First-principles data

Crystal	System	Functional	Remark	Average ICOHP per intact Si–Si back bond before the surface is modified, for a lifted surface Si that goes on to bind 2 added Cl [eV]	Average ICOHP of the intact back bonds to Si after modification, for a lifted surface Si atom bonded to 2 added Cl [eV]
Si(110) terminated with 1 ML H (one per top Si atom) and loaded with 2.4 HCl/nm²	1.25 nm² surface cell	r²SCAN+rVV10	a rebuilt layer, which a real surface needn't reach; from a provisional projection	-5.58	-5.58